{"formula": "gaseous HCO", "case": "name: formyl radical", "xc": "binary-encounter-Bethe (BEB) theory on Hartree-Fock orbitals with an ωB97M-V threshold", "remark": "not checked against measurements", "total electron-impact ionization cross section at 10 eV [Å²]": 0.0305, "total electron-impact ionization cross section at 12 eV [Å²]": 0.149, "total electron-impact ionization cross section at 15 eV [Å²]": 0.322, "total electron-impact ionization cross section at 20 eV [Å²]": 0.821, "total electron-impact ionization cross section at 30 eV [Å²]": 1.87, "total electron-impact ionization cross section at 50 eV [Å²]": 2.91}
{"formula": "gaseous ZnMe(SMe)", "case": "name: (methanethiolato)(methyl)zinc", "xc": "binary-encounter-Bethe (BEB) theory on Hartree-Fock orbitals with an ωB97M-V threshold", "remark": "not checked against measurements", "total electron-impact ionization cross section at 10 eV [Å²]": 0.308, "total electron-impact ionization cross section at 12 eV [Å²]": 1.12, "total electron-impact ionization cross section at 15 eV [Å²]": 2.61, "total electron-impact ionization cross section at 20 eV [Å²]": 5.43, "total electron-impact ionization cross section at 30 eV [Å²]": 9.19, "total electron-impact ionization cross section at 50 eV [Å²]": 12.1}